Calculations on Au3I5 [I4/m] with r2SCAN+D4 yield a net magnetic moment of 0.00 μB/atom.
Calculations on AgCa2Si3 [Fmmm] with r2SCAN yield a net magnetic moment of 0.00 μB/atom.
Calculations on CuCl4 [P2_1/c] with r2SCAN+rVV10 (remark: the magnetic order is undecided) yield a net magnetic moment of 0.00 μB/atom.
Calculations on LiBe4Al3N6 [P-3m1] with r2SCAN yield a net magnetic moment of 0.00 μB/atom.
With PBE, we obtain for NaReO4 [I41/a] a net magnetic moment of 0.00 μB/atom.
Calculations on TiNiSi-type OsNbSi with r2SCAN yield a net magnetic moment of 0.00 μB/atom.
With PBE, we obtain for scandium orthoarsenate [Cmmm] a net magnetic moment of 0.00 μB/atom.
Calculations on FeBeO4 [I-4] with PBE yield a net magnetic moment of 0.00 μB/atom.
Calculations on Au2PbS2 [C2/c] with r2SCAN+rVV10 yield a net magnetic moment of 0.00 μB/atom.
With r2SCAN+rVV10, we obtain for silver antimony disulfide [P2/c] a net magnetic moment of 0.00 μB/atom.
Calculations on RhAlLi2S4 [P2_1/m] with r2SCAN yield a net magnetic moment of 0.00 μB/atom.
With r2SCAN, we obtain for IrAsP [P2_1/c] a net magnetic moment of 0.00 μB/atom.